Crystal	Space group	Functional	Atomic volume [Å^3/atom]
hexagonal BaCdOS	P63mc	r2SCAN	23.9